Q: What does transition-state theory on rev-vdW-DF2//r2SCAN+rVV10 (no better than guessing on published processes) give for the initial uptake of MoO2Cl2 after the inhibitor acetylacetone (enol) (100 Pa; a layer with a one-molecule gap in each cell wherever it stays) on Mo(110) (bare) versus the hydroxylated monoclinic ZrO2(-111) surface (4.5 bridging OH groups per nm²) (precursor supplied at 10 Pa) (remark: this method missed its lab check on sticking probabilities; first steps on ideal surfaces, not a film's selectivity; the limits are for a further step that takes 1 s or no time; this approach missed its lab check on selectivity; uptake on Mo(110) may be too high; uptake on ZrO2 is rough)?
A: The lower bound on log10 of the ratio of uptake rates, Mo(110) to ZrO2, at 550 °C is -4.4 and the maximum log10 ratio of uptake rates, Mo(110) over ZrO2, at 550 °C (upper bound) is 0.0.